Formula	Space group	Theory	Result
W3V	Fm-3m	DFT (r2SCAN)	density of states within about 0.4 eV of the Fermi energy 0.425 states/eV per atom; maximum zone-centre vibrational frequency of the computational cell 290.9 1/cm
VGe	P213	LAK	density of states within about 0.4 eV of the Fermi energy 0.550 states/eV per atom
monoclinic Ga3CuIn2O6	C2/m, monoclinic	hybrid DFT (HSE06)	density of states within about 0.4 eV of the Fermi energy 0.161 states/eV per atom
Ta2Co3Ru3	Fmmm	DFT (LDA)	density of states within about 0.4 eV of the Fermi energy 1.040 states/eV per atom; ΔH_mix relative to TaCo3 (Pm-3m) and TaRu3 (Pm-3m) 29.66 meV/atom